Task: estimate the GGA-PBEsol result for the (100) surface of Ba2TbNbO6 [I4/m] (8.9 Å film).
Answer: average nearest-neighbor distance ⟨d$_{NN}$⟩ 2.100 Å, distance between the top and bottom atomic planes of the slab 8.034 Å and smallest interatomic separation 1.837 Å

Task: estimate the r²SCAN result for the (0001) surface of IrRh3Cu3 [P63/m] (4.3 Å film).
Answer: average nearest-neighbor distance ⟨d$_{NN}$⟩ 2.533 Å, distance between the top and bottom atomic planes of the slab 2.136 Å and smallest interatomic separation 2.528 Å

Task: estimate the r²SCAN result for MoWVGe$_{6}$ (100) [Fmm2, no. 42] (4.6 Å thin film).
Answer: average nearest-neighbor distance ⟨d$_{NN}$⟩ 2.558 Å, distance between the top and bottom atomic planes of the slab 2.949 Å and smallest interatomic separation 2.451 Å

Task: estimate the r²SCAN result for Zn$_{3}$Sr (11-20) [R-3m, no. 166] (6.5 Å thin film).
Answer: average nearest-neighbor distance ⟨d$_{NN}$⟩ 2.712 Å, distance between the top and bottom atomic planes of the slab 4.548 Å and smallest interatomic separation 2.540 Å

Q: What does GGA-PBEsol give for a (100)-cut slab of CaRbSb (approx. thickness 11 Å, Sr instead of the outermost Ca)?
A: The average nearest-neighbor distance ⟨d$_{NN}$⟩ is 3.255 Å, the vertical distance between the top and bottom atoms is 8.373 Å and the distance from a substituent to the closest unsubstituted atom of the slab is 3.101 Å.

Task: estimate the r²SCAN result for ZnPd$_{4}$Pt$_{4}$ (110) [I4/mmm, no. 139] (11.6 Å thin film).
Answer: average nearest-neighbor distance ⟨d$_{NN}$⟩ 2.685 Å, distance between the top and bottom atomic planes of the slab 9.655 Å and smallest interatomic separation 2.658 Å

Q: What does r²SCAN give for CoAuS$_{2}$ (11-20) [P6$_{3}$/mmc, no. 194] (8.3 Å thin film)?
A: The average nearest-neighbor distance ⟨d$_{NN}$⟩ is 2.212 Å, the distance between the top and bottom atomic planes of the slab is 6.749 Å and the smallest interatomic separation is 2.126 Å.

Q: What does r²SCAN give for CuPdYLa (110) [F-43m, no. 216] (7.5 Å thin film)?
A: The average nearest-neighbor distance ⟨d$_{NN}$⟩ is 2.943 Å, the distance between the top and bottom atomic planes of the slab is 5.303 Å and the smallest interatomic separation is 2.819 Å.

Task: estimate the GGA-PBEsol result for a (001) film of Sc3Zr2Co2 (about 15 Å thick (on the ordered crystal's own axes), with Lu for the outermost Sc).
Answer: average nearest-neighbor distance ⟨d$_{NN}$⟩ 2.531 Å, vertical distance between the top and bottom atoms 13.81 Å and distance from a substituent to the closest unsubstituted atom of the slab 2.541 Å

Task: estimate the r²SCAN result for B2 ZnRh (110) (14.7 Å thin film).
Answer: average nearest-neighbor distance ⟨d$_{NN}$⟩ 2.569 Å, distance between the top and bottom atomic planes of the slab 12.77 Å and smallest interatomic separation 2.537 Å

Q: What does GGA-PBEsol give for a (110)-cut slab of Zn$_{4}$Ca$_{5}$Ge (slab thickness of about 10 Å, indexed in the ordered cell, Ca atoms nearest the surface replaced with Sr)?
A: The average nearest-neighbor distance ⟨d$_{NN}$⟩ is 3.039 Å, the vertical distance between the top and bottom atoms is 8.645 Å and the distance from a substituent to the closest unsubstituted atom of the slab is 3.115 Å.

Task: estimate the r²SCAN result for the (100) surface of SrMgSi [Pnma] (3.9 Å film).
Answer: average nearest-neighbor distance ⟨d$_{NN}$⟩ 2.887 Å, distance between the top and bottom atomic planes of the slab 2.800 Å and smallest interatomic separation 2.726 Å

Q: What does GGA-PBEsol give for a (110)-cut slab of Pb$_{3}$S$_{2}$I$_{2}$ (slab thickness of about 12 Å, indexed in the ordered cell, Pb atoms nearest the surface replaced with Sn)?
A: The average nearest-neighbor distance ⟨d$_{NN}$⟩ is 2.791 Å, the vertical distance between the top and bottom atoms is 10.35 Å and the distance from a substituent to the closest unsubstituted atom of the slab is 2.500 Å.

Q: What does HSE give for ZnKSb (11-20) [P6$_{3}$/mmc, no. 194] (6.7 Å thin film)?
A: The average nearest-neighbor distance ⟨d$_{NN}$⟩ is 2.839 Å, the distance between the top and bottom atomic planes of the slab is 5.000 Å and the smallest interatomic separation is 2.495 Å.

Task: estimate the r²SCAN result for the (110) surface of RbSnCl2I [P-1] (4.6 Å film).
Answer: average nearest-neighbor distance ⟨d$_{NN}$⟩ 2.742 Å, distance between the top and bottom atomic planes of the slab 3.255 Å and smallest interatomic separation 2.507 Å

Task: estimate the GGA-PBEsol result for TeSe$_{5}$ (100) [C2, no. 5] (15.8 Å thin film).
Answer: average nearest-neighbor distance ⟨d$_{NN}$⟩ 2.450 Å, distance between the top and bottom atomic planes of the slab 14.34 Å and smallest interatomic separation 2.325 Å

Task: estimate the r²SCAN result for Fe$_{3}$Ti$_{2}$Sb$_{2}$ (11-20) [R3m, no. 160] (6.3 Å thin film).
Answer: average nearest-neighbor distance ⟨d$_{NN}$⟩ 2.475 Å, distance between the top and bottom atomic planes of the slab 4.567 Å and smallest interatomic separation 2.289 Å

Q: What does r²SCAN give for PdRh$_{2}$La$_{2}$ (100) [Immm, no. 71] (6.9 Å thin film)?
A: The average nearest-neighbor distance ⟨d$_{NN}$⟩ is 2.681 Å, the distance between the top and bottom atomic planes of the slab is 4.894 Å and the smallest interatomic separation is 2.544 Å.

Task: estimate the r²SCAN result for the (001) surface of GaO [P41212] (13.5 Å film).
Answer: average nearest-neighbor distance ⟨d$_{NN}$⟩ 1.838 Å, distance between the top and bottom atomic planes of the slab 12.96 Å and smallest interatomic separation 1.775 Å

Q: What does GGA-PBEsol give for the (10-10) surface of Rh2Ni [P-3m1] (9.1 Å film)?
A: The average nearest-neighbor distance ⟨d$_{NN}$⟩ is 2.500 Å, the distance between the top and bottom atomic planes of the slab is 8.216 Å and the smallest interatomic separation is 2.342 Å.

Task: estimate the r²SCAN result for CuAgMg$_{4}$ (100) [I422, no. 97] (13.0 Å thin film).
Answer: average nearest-neighbor distance ⟨d$_{NN}$⟩ 2.712 Å, distance between the top and bottom atomic planes of the slab 11.67 Å and smallest interatomic separation 2.654 Å

Task: estimate the GGA-PBEsol result for a (110)-cut slab of AlAu$_{2}$ (approx. thickness 10 Å, Ag instead of the outermost Au).
Answer: average nearest-neighbor distance ⟨d$_{NN}$⟩ 2.562 Å, vertical distance between the top and bottom atoms 9.060 Å and distance from a substituent to the closest unsubstituted atom of the slab 2.602 Å

Task: estimate the r²SCAN result for HfGe$_{2}$BiO$_{8}$ (100) [I-4m2, no. 119] (10.2 Å thin film).
Answer: average nearest-neighbor distance ⟨d$_{NN}$⟩ 1.824 Å, distance between the top and bottom atomic planes of the slab 9.329 Å and smallest interatomic separation 1.730 Å

Task: estimate the r²SCAN result for Zn$_{4}$Mg$_{5}$ (100) [I4/mmm, no. 139] (8.7 Å thin film).
Answer: average nearest-neighbor distance ⟨d$_{NN}$⟩ 2.719 Å, distance between the top and bottom atomic planes of the slab 7.777 Å and smallest interatomic separation 2.577 Å